| formula | system | method | remark | result |
|---|---|---|---|---|
| SiCl$_{3}$CH$_{3}$/Ir(111) adsorption system | - | r2SCAN+rVV10//rev-vdW-DF2 | the same calculation in rev-vdW-DF2 missed its lab check | ΔE$_{ads}$ (negative for stable adsorption) -0.70 eV; reaction energy of formation from gaseous CH$_{4}$, SiH$_{4}$, HCl and H$_{2}$ -3.19 eV |
| EtI adsorbed on β-Si3N4(0001) with 6.0 NH2 and 6.0 NH per nm² | coverage 0.67 per nm², intact | HSE06-D3//r2SCAN+rVV10 | not checked against measurements | binding energy to the surface (negative if bound) -0.53 eV |
| CCl4 adsorbed on α-cristobalite SiO2(101) with 4.9 single silanols per nm² | coverage 0.61 per nm², intact | rev-vdW-DF2//r2SCAN+rVV10 | the same calculation in r2SCAN+rVV10 missed its lab check | binding energy to the surface (negative if bound) -0.34 eV |
| adsorbed BH$_{2}$F on Mo(110) with preadsorbed B at 23.2 atoms/nm² | 1.12 nm² cell | r2SCAN+rVV10//rev-vdW-DF2 | the same calculation in rev-vdW-DF2 missed its lab check on clean surfaces; a bond is so stretched that an adsorbate may be little more than its pieces | ΔE$_{ads}$ (negative for stable adsorption) -1.45 eV; ΔE$_{ads}$ relative to the clean surface (positive = weaker adsorption) 0.85 eV |
| C$_{2}$H$_{2}$_ad on N-term. ε-TaN(10$\bar{1}$1) | - | rev-vdW-DF2 | this method missed its lab check | ΔE$_{ads}$ (negative for stable adsorption) -3.64 eV; formation energy ΔE$_{f}$ with respect to gaseous CH$_{4}$ and H$_{2}$ 0.86 eV |
| H2S adsorbed on fluorinated anatase TiO2(001), with 4.7 terminal F per nm² | coverage 0.78 per nm², intact | ωB97M-V//r2SCAN+rVV10 | not checked against measurements; the real surface's reconstruction is left out | binding energy to the surface (negative if bound) -0.57 eV |
| HBr adsorbate on the Ti-terminated face of bare TiN(111) | coverage 1.08 per nm², intact | RPBE | the same calculation in r2SCAN+rVV10 missed its lab check; the slab's magnetism is unchecked; at best metastable, as a reacted form is lower in r2SCAN+rVV10 | binding energy to the surface (negative if bound) -0.10 eV |
| MeOH adsorbed on fluorinated β-Ga2O3(010), with 2.9 terminal F and 8.7 bridging F per nm² | coverage 0.73 per nm², intact | HSE06-D3//r2SCAN+rVV10 | not checked against measurements; the surface is metastable, as it has a lower form | binding energy to the surface (negative if bound) -1.70 eV |